Compound, Space group, Case, expt., Theory, Result
rock-salt CaS, "Fm-3m, No. 225", at a pressure of 0.5 GPa, "CaS (cubic, Fm-3m) at ambient pressure: a = 5.69 Å; CaS (oldhamite, Fm-3m) at ambient pressure: density = 2.58 g/cm³ (specific gravity)", PBE, cell parameter a 5.695 angstrom; mass density 2.594 g/cm3; avg. NN distance rNN 2.848 angstrom
CuBiNF, "P3m1, No. 156", -, -, rev-vdW-DF2, cell parameter a 3.398 angstrom; lattice parameter c 6.814 angstrom; mass density 7.447 g/cm3; avg. NN distance rNN 2.044 angstrom
Ti2GeSi3, P2/c, +1% biaxial strain in the (001) plane, -, r²SCAN, cell parameter a 4.886 angstrom; unit-cell edge length b 8.410 angstrom; lattice parameter c 4.932 angstrom; mass density 4.762 g/cm3; avg. NN distance rNN 2.556 angstrom; shortest Ti nearest-neighbour distance 2.564 angstrom
CuAl2O2S2, Imma, +1.5% uniaxial strain along [010], -, PBEsol, cell parameter a 5.948 angstrom; unit-cell edge length b 7.277 angstrom; lattice parameter c 8.420 angstrom; mass density 3.894 g/cm3; avg. NN distance rNN 2.024 angstrom; shortest Al nearest-neighbour distance 1.888 angstrom